1. In2GaAsP2 in Cc: r2SCAN+rVV10 energy of mixing from Ga3AsP2 and In3AsP2 in the Cc structure 11.48 meV/atom
2. As2GaIn5P4 in P1: WC (remark: doubtful: it includes the strain energy of another functional's geometry) energy of mixing from Ga3AsP2 and In3AsP2 in the Cc structure 6.932 meV/atom